Calculated properties

[PET-OMat-S (machine-learned potential)] RhAl2 (P-62m): average volume per atom = 15 A^3/atom